Simulation summary

Calculations on HfPdBa2O6 (Fm-3m, cubic) with r²SCAN+rVV10 yield a calculated direct gap E_g^dir of 1.57 eV.
Calculations on AlTaO4 (Pbcn) with HSE06 hybrid DFT yield a bulk modulus K at the HSE06 level of 265 GPa, a shear modulus calculated with the HSE06 hybrid functional of 144 GPa and a Young's modulus E from the HSE06 hybrid functional of 367 GPa.
With r²SCAN+rVV10, we obtain for a (0001) slab of Ga3ZnGe2As3Te (P-3m1, trigonal) a work function Φ of 6.05 eV.
With r²SCAN+rVV10, we obtain for Ga3MgLiSiTe2Se6 (P1, triclinic) a density of 4.54 g/cm^3, a decomposition energy ΔE_d (compound minus competing phases) of 33 meV atom⁻¹ and a cohesive energy of 3.52 eV atom⁻¹.
Calculations on a (203) slab of Ga2Hf6Lu4N5 (C2/m, monoclinic) with GGA-PBEsol yield a γ_surf of 1.92 J m⁻².
Calculations on a (111) slab of GaIrFeGe (F-43m, cubic) with r2SCAN meta-GGA yield a γ_surf of 0.93 J m⁻².
With r²SCANh, we obtain for nickel tellurite (NiTeO3) (P6_3, hexagonal) a calculated direct gap E_g^dir of 4.38 eV, a calculated band-gap energy (incl. SOC) of 4.15 eV, a density of 5.50 g/cm^3 and a decomposition energy ΔE_d (compound minus competing phases) of 29 meV atom⁻¹.
Calculations on Bi2Sn2Al2Nb3Ti9K (C2/m, monoclinic) with r2SCAN meta-GGA yield a V/N of 20.4 Å³ per atom.